Computed values

PdSrBr6 (space group R-3) by PBEsol+DMFT -> max. long-lived d moment (PM state) 0.000 μ_B, maximum short-time (τ = 0) d-shell moment 1.012 μ_B
Ca2Ru2N3 (space group C2/m) by PBEsol+DMFT -> max. long-lived d moment (PM state) 0.132 μ_B, maximum short-time (τ = 0) d-shell moment 1.597 μ_B, mass enhancement factor 1.143
Ta7Ti (space group P4/mmm), on the lattice of TiW7 by PBEsol+DMFT -> max. long-lived d moment (PM state) 0.224 μ_B, maximum short-time (τ = 0) d-shell moment 1.623 μ_B, mass enhancement factor 1.040
AuNi4 (space group Immm) by PBEsol+DMFT -> max. long-lived d moment (PM state) 0.376 μ_B, maximum short-time (τ = 0) d-shell moment 1.039 μ_B, mass enhancement factor 2.556
RhSeSO8 (space group Cm) by PBEsol+DMFT -> max. long-lived d moment (PM state) 0.845 μ_B, maximum short-time (τ = 0) d-shell moment 1.429 μ_B
Ni2Pt2PdMn (space group P2/m) by PBEsol+DMFT -> max. long-lived d moment (PM state) 3.827 μ_B, maximum short-time (τ = 0) d-shell moment 3.938 μ_B
MnNb7 (space group I4/mmm) by PBEsol+DMFT -> max. long-lived d moment (PM state) 0.484 μ_B, maximum short-time (τ = 0) d-shell moment 2.127 μ_B, mass enhancement factor 1.185
AgRuF6 (space group R-3), -1.2% uniaxial strain along [0001] by PBEsol+DMFT -> max. long-lived d moment (PM state) 2.682 μ_B, maximum short-time (τ = 0) d-shell moment 2.885 μ_B
Fe3MnHf4 (space group P4/mmm), at 4 GPa by PBEsol+DMFT -> max. long-lived d moment (PM state) 0.540 μ_B, maximum short-time (τ = 0) d-shell moment 1.906 μ_B, mass enhancement factor 1.450
AlMn3B4 (space group Pmmm) by PBEsol+DMFT -> max. long-lived d moment (PM state) 1.362 μ_B, maximum short-time (τ = 0) d-shell moment 2.210 μ_B
Ni4Pt3Mn (space group P4/mmm), -1% biaxial strain in the (001) plane by PBEsol+DMFT (remark: not the ground state) -> max. long-lived d moment (PM state) 3.458 μ_B, maximum short-time (τ = 0) d-shell moment 3.634 μ_B
CuCoTi2 (space group P4/mmm), on the lattice of Ti2CoAu by PBEsol+DMFT -> max. long-lived d moment (PM state) 0.555 μ_B, maximum short-time (τ = 0) d-shell moment 1.676 μ_B, mass enhancement factor 1.585
Co2LaSiN (space group Cmcm), on the lattice of LaMn2SiN by PBEsol+DMFT -> max. long-lived d moment (PM state) 0.600 μ_B, maximum short-time (τ = 0) d-shell moment 1.600 μ_B, mass enhancement factor 1.901
T′-La438, at 6 GPa by PBEsol+DMFT -> max. long-lived d moment (PM state) 0.478 μ_B, maximum short-time (τ = 0) d-shell moment 1.052 μ_B, mass enhancement factor 3.287
CsCl-type RuTi by PBEsol+DMFT -> max. long-lived d moment (PM state) 0.050 μ_B, maximum short-time (τ = 0) d-shell moment 1.556 μ_B, mass enhancement factor 1.115
Ni3Co3GeSi5 (space group Pmm2) by PBEsol+DMFT -> max. long-lived d moment (PM state) 0.311 μ_B, maximum short-time (τ = 0) d-shell moment 1.359 μ_B, mass enhancement factor 1.560